Computed values

Q: What does rev-vdW-DF2 give for half-Heusler ScNiSb [F4̄3m] (remark: doubtful: the gap is so narrow that the bands may be inverted)?
A: The me* is 0.81 m0.